Calculated properties

TASK run on interstitial O close to the interfaces between SiO₂ and both polar basal faces of 4H-SiC (model 3), 0.7 Å into the amorphous SiO2 from interface 1, the Si face, (0001), of 4H-SiC against SiO2, bonded to 1 C + 1 Si at charge +2, bonded to 2 Si at charge -2 (remark: one site in one model; the same calculation in HSE06 missed its lab check) finished: (+2/0) charge transition level above the VBM of 4H-SiC = 0.04 eV